{"compound": "GaGeSb", "space_group": "P-3m1", "method": "DFT-HSE06", "calculated Eg (with SOC) [eV]": 0.00}
{"compound": "Ga4Zn2Sc3", "space_group": "C2/m", "method": "DFT-r2SCAN", "position of the reflectivity dip [nm]": 490, "reflectivity at the bottom of the spectral dip [%]": 47}
{"compound": "CaMgAl", "space_group": "Imma", "method": "DFT-r2SCAN", "electronic density of states at the Fermi level N(EF) [per eV per atom]": 0.55}
{"compound": "CrBaRbF6", "space_group": "Imma", "method": "r²SCAN+U", "electron DOS mass mde [m0]": 2.3, "effective conduction band density of states (300 K) [cm⁻³]": 9e+19, "energy difference from the first conduction band to the next with the same spin [eV]": 1.26, "separation between the spin-up and spin-down conduction band minima [eV]": 1.34, "hole density-of-states effective mass [m0]": 25, "valence-band effective DOS at 300 K [cm⁻³]": 3.2e+21}
{"compound": "GaYF6", "space_group": "Fm-3m", "method": "DFT-r2SCAN", "bulk modulus [GPa]": 98}
{"compound": "Sn3Ir2Y3", "space_group": "Cmcm", "method": "DFT-r2SCAN", "ΔEf [eV atom⁻¹]": -0.89}
{"compound": "W3Se4S2", "space_group": "P-6m2", "method": "r²SCAN+rVV10", "average Bader charge of W [e]": 1.26, "average Bader charge of Se [e]": -0.57, "average Bader charge of S [e]": -0.75}
{"compound": "β-AlYbB4", "method": "DFT-r2SCAN", "ħω_p [eV]": 3.22, "rms Fermi velocity ⟨v_F²⟩^(1/2) [×10⁵ m/s]": 3.60, "resistivity–mean free path product (ρλ) [×10⁻¹⁶ Ω m²]": 19.0, "smallest intraband plasma frequency [eV]": 2.21, "maximum Drude plasma frequency [eV]": 4.42, "figure of merit ρλ along the optimal transport axis [×10⁻¹⁶ Ω m²]": 11.0}
{"compound": "Zr3GeN2", "space_group": "P63/mmc", "method": "DFT-r2SCAN", "zirconium 4d density of states at the Fermi energy per eV per zirconium atom": 0.44, "germanium 4s density of states at the Fermi energy per eV per germanium atom": 0.036, "germanium 4p density of states at the Fermi energy per eV per germanium atom": 0.22, "nitrogen 2p density of states at the Fermi energy per eV per nitrogen atom": 0.085}
{"compound": "InNi2Zr2Sb", "space_group": "Pm", "method": "DFT-r2SCAN", "ΔEf [eV atom⁻¹]": -0.70}
{"compound": "PtRhLa", "space_group": "Imma", "method": "DFT-r2SCAN", "stiffness coefficient c11 [GPa]": 233, "stiffness coefficient c12 [GPa]": 102, "stiffness coefficient c13 [GPa]": 131, "stiffness coefficient c22 [GPa]": 227, "stiffness coefficient c23 [GPa]": 123, "stiffness coefficient c33 [GPa]": 201}
{"compound": "C4H14F4N2O2V", "space_group": "P-1", "method": "r²SCAN+rVV10", "volume magnetization μ0M [T]": 0.058}
{"compound": "NpNaBr4", "space_group": "Imma", "method": "r²SCAN+U", "largest local spin moment inside an integration sphere [μB]": 3.76, "average spin splitting in the highest 1 eV of occupied states [eV]": 0.011, "average spin splitting within 1 eV above the conduction band minimum [eV]": 0.008, "energy change from the most favourable altermagnetic order to the most favourable competing order [meV per magnetic atom]": 0.0}
{"compound": "Au2K2Rb2O", "space_group": "Immm", "method": "DFT-HSE06", "calculated energy gap [eV]": 1.67}
{"compound": "Ba(OH)2·3H2O", "space_group": "Pnma", "method": "r²SCAN+rVV10", "Ba 5p electron count per atom (filled states)": 5.9, "DOS-weighted average of E − E_VBM over occupied Ba 5p states [eV]": -9.86, "O 2p electron count per atom (filled states)": 5.1, "DOS-weighted average of E − E_VBM over occupied O 2p states [eV]": -2.52, "H 1s electron count per atom (filled states)": 0.4, "DOS-weighted average of E − E_VBM over occupied H 1s states [eV]": -5.76}
{"compound": "AlLiRb2As2", "space_group": "Ibam", "method": "r²SCAN+rVV10", "bulk modulus [GPa]": 27}
{"compound": "La4RuCu", "space_group": "C2/c", "method": "DFT-r2SCAN", "ΔEf [eV atom⁻¹]": -0.17}
{"compound": "Cs8H5F3", "space_group": "R-3m", "method": "r²SCAN+rVV10", "splitting of the top two valence bands [eV]": 0.58}
{"compound": "Sr3Sc2Ge3O12", "space_group": "Ia-3d", "method": "DFT-r2SCAN", "energy above the convex hull [meV atom⁻¹]": 0.0, "atomisation energy per atom [eV atom⁻¹]": 5.86, "D_calc [g cm⁻³]": 4.82}
{"compound": "omeiite (OsAs2)", "space_group": "Pnnm", "method": "r²SCAN shifted to the HSE06 gap", "refractive index along the a axis at 589 nm": 4.82, "b-axis refractive index at 589 nm": 4.67, "index of refraction along c at a wavelength of 589 nm": 4.32}
{"compound": "AgCs2F6", "space_group": "I4/mmm", "method": "r²SCAN shifted to the HSE06 gap", "calculated absorption threshold measured from the band-gap energy [eV]": 0.02, "direct optical absorption onset E_onset at 10 μm⁻¹ [eV]": 4.08, "direct absorption coefficient at 589 nm [per μm]": 3.0, "η_max of an ideal 0.5 μm thick solar cell (direct transitions only) [%]": 8.6}
{"compound": "C10H10Fe2O6Se2Sn", "space_group": "P-1", "system": "Mössbauer signal from 119Sn nuclei", "method": "r²SCAN+rVV10", "tin isomer shift referenced to SnO2 or CaSnO3 [mm/s]": 1.25, "quadrupolar splitting for Sn [mm/s]": 0.83, "zz component of the Sn electric-field-gradient tensor in its principal axis system [×10²¹ V/m²]": -9.48, "EFG asymmetry (Sn)": 0.61}
{"compound": "Co3Sr4C5", "space_group": "P-1", "method": "DFT-r2SCAN", "energy above the convex hull [meV atom⁻¹]": 57, "atomisation energy per atom [eV atom⁻¹]": 5.02, "D_calc [g cm⁻³]": 4.52}
{"compound": "Ca2CoH5", "space_group": "I4mm", "method": "DFT-r2SCAN", "Co 3d electron count per atom (filled states)": 8.1, "DOS-weighted average of E − E_VBM over occupied Co 3d states [eV]": -1.91, "H 1s electron count per atom (filled states)": 1.4, "DOS-weighted average of E − E_VBM over occupied H 1s states [eV]": -4.84}